First-principles data

When Zn₄ZrSnSiGeN₈ [P1] is calculated with r2SCAN, the average distance d_avg from Zr to the 4 nearest atoms is 2.072 Å.
We ran PBEsol on ZrSi₂N₄ [P2₁/m] and found that its average distance d_avg from Zr to the 4 nearest atoms is 2.054 Å.
When ZrTi₂Si₃O₁₂ [P1] is calculated with PBE, the average distance d_avg from Zr to the 4 nearest atoms is 1.956 Å.
We ran PBE on HfZrTiNi₃Sn₃ [Cm] and found that its average distance d_avg from Zr to the 4 nearest atoms is 2.652 Å and its average distance d_avg from Ti to the 4 nearest atoms is 2.602 Å.
We ran PBEsol on ZrSiC₂ [Cm] and found that its average distance d_avg from Zr to the 4 nearest atoms is 2.192 Å.